| formula | theory | coordination bond length Nb-Br, central atom to ligand [Å] | q(Nb) of the central atom, IAO [e] | Q_Bader of the central Nb [e] |
|---|---|---|---|---|
| gaseous NbBr | PBE0-D3(BJ) | 2.437 | 0.38 | 0.60 |